compound & symmetry & case & functional & remark & result \\
\hline
Gd3Ta12SbO36 & Cm & - & DFT-HSE06 & - & calculated band gap 4.1 eV \\
In2SeS5 (-111) surface & No. 1 & - & r2SCAN+rVV10 & perhaps lowered by a distortion & surface energy 0.4 J/m2 \\
BiSc17Ir6O36 & P1 & - & r2SCANh & - & formation energy -3.0 eV/atom \\
Mg-Ni-Cu compound Mg4NiCu & No. 180 & - & DFT-r2SCAN & - & bulk modulus 66 GPa \\
Ba2ZnTeO6 & No. 166 & - & DFT-HSE06 & - & volume 14 Å³/atom \\
cadmium indium fluoride (CdIn2F4) & No. 139 & (001) slab & r2SCAN+rVV10 & a learned potential puts a cut that couldn't be used 0.22 J/m² lower; the crystal distorts in a learned potential & semilocal ionisation energy 6.21 eV; semilocal electron affinity 3.61 eV \\
AsTe2 & C2/m & - & r2SCAN+D4 & - & exfoliation energy 16.0 meV/Å²; depth of a free layer's highest filled level below the vacuum's 4.729 eV; net moment of a free layer 0 μB per nm²; calculated excess of a free layer's least direct gap over its band gap 0.57 eV; calculated excess of a free layer's band gap over the crystal's 0.64 eV \\
hafnium titanium nitride (Hf2TiN3) & No. 139 & - & DFT-r2SCAN & - & elongation of the equilibrium shape 1; flatness of the equilibrium shape 1.25; share of the equilibrium shape on its main form of face 62 %; mean surface energy of the equilibrium shape 1.477 J/m²; formation energy of a 5 nm particle -1.742 eV per atom; sphericity of the equilibrium shape 0.80 \\